Calculated properties

1. hcp Zn (space group P63/mmc), +1% uniaxial strain along [0001]: PET-OMat-S (machine-learned potential) elastic strain energy 0.053 meV/atom, uniaxial normal stress (compression negative) 0.122 GPa
2. HfTiN2 (space group P4/mmm): r2SCAN meta-GGA lattice parameter a 3.111 angstrom, cell length c 4.396 angstrom, ρ 9.928 g/cm3, average nearest-neighbor distance 2.198 angstrom, minimum first-shell distance around Hf 2.198 angstrom, longest center-to-vertex distance in the Hf coordination polyhedron 2.200 angstrom
3. Pt2Pd2GeSi3 (space group Pm), -2.25% uniaxial strain along [010]: SevenNet-l3i5 (machine-learned potential) V/N 15.6 Å^3/atom
4. B6PSb5 (space group #156): TPSS (remark: doubtful) effective mass of electrons 0.36 m_e
5. Al5Ga2As7 (space group #5), (100)-plane biaxial strain: +3%, cell clamped out of plane: GGA-PBEsol calculated band gap 0.90 eV
6. GaInS3 (space group #155): DFT-LDA compression modulus 92 GPa
7. ferric oxide (space group #167), biaxially strained by -1% in the (0001) plane: GGA-PBEsol average DOS within approximately ±0.2 eV of the Fermi level 0.794 states/eV per atom, spin polarisation near the Fermi level -97.79 %, largest atomic spin magnetic moment 0.932 Bohr magnetons, elastic strain energy 2.091 meV/atom, ⟨σ_∥⟩ (tension positive) -3.343 GPa [experiment: unstrained Fe2O3 (α, R-3c): ordered moment 4.9 μB (for Fe, 4.2 K)]
8. Al4RhCo3 (space group #229), (110)-plane biaxial strain: -2.25%, cell clamped out of plane: GGA-PBEsol average DOS within approximately ±0.2 eV of the Fermi level 0.376 states/eV per atom